First-principles data

[r²SCAN+SOC] rhombohedral Sc2SbBi [R-3m, No. 166]: mean density of states in a window of roughly ±0.4 eV centred on EF = 0.192 states/eV per atom
[HSE06] rutile SnO2 [P42/mnm], Cu substituting for Sn, 1 in 8 (remark: doubtful: a hybrid seldom loses a moment, so this one has probably kept a false state from its start): calculated width of the largest electronic gap close to EF = 1.904 eV, calculated gap between the highest occupied and lowest unoccupied levels = 0.000 eV, M_tot per cell = 0.000 μ_B, largest local magnetic moment (spin contribution) = 0.001 μ_B [lab value: undoped SnO2 (P42/mnm): band gap = 3.5 eV (approximate)]
[optB86b-vdW] (100) orthorhombic Ag3AsSe4 surface [Pmn21, No. 31], d_slab = 15.9 Å: ionization potential (IP) = 5.25 eV
[HISS] Al4PAs3 [P3m1], (11-20) surface, 9.9 Å film: calculated energy gap = 2.61 eV
[r²SCAN+D4] monoclinic Ca4Bi2AsPO12 [Cm, No. 8] (remark: doubtful): directional harmonic mean hole mass ⟨1/mh*⟩⁻¹ = 7.034 m₀
[MACE-MPA-0 (machine-learned potential)] orthorhombic TiCo5 [Cmmm, No. 65]: modulus of rigidity (Hill average) = 80.47 GPa, E_Hill = 208.7 GPa, Poisson's ratio (Hill) = 0.297, longitudinal sound velocity vl (polycrystalline) = 5.825 km/s, polycrystalline shear wave velocity = 3.132 km/s, θD from elastic constants = 460.5 K
[HISS] hexagonal Ti4AlSiC2 [P-6m2, No. 187]: mean density of states in a window of roughly ±0.4 eV centred on EF = 0.294 states/eV per atom
[TASK] monoclinic Hf3PtS8 [P2/m, No. 10], two-dimensional (2D) nanosheet, N = 2 layers: electron band mass = 0.65 m₀
[PBEsol] orthorhombic Y3SnTe2 [Immm, No. 71]: mean density of states in a window of roughly ±0.4 eV centred on EF = 0.340 states/eV per atom, modulus of rigidity (Hill average) = 36.12 GPa, E_Hill = 91.07 GPa, Poisson's ratio (Hill) = 0.261
[MACE-MPA-0 (machine-learned potential)] CoPt3Ni2 [C2/m], (100) surface, 6.5 Å film: γ_surf = 1.57 J/m^2
[r2SCAN] tetragonal ordered Hf0.5Ti0.5Zn [P4/mmm, No. 123], neutral Ti on the Zn site (TiZn), calculated in a cell of 32 atoms (remark: doubtful: the moment doesn't fit the electron count, so bands are partly filled on this k-mesh): M_tot per cell = 1.762 μ_B, largest local magnetic moment (spin contribution) = 1.416 μ_B
[r2SCAN] hexagonal ordered TiP0.5Sb0.5 [P63/mmc, No. 194]: mean density of states in a window of roughly ±0.4 eV centred on EF = 0.443 states/eV per atom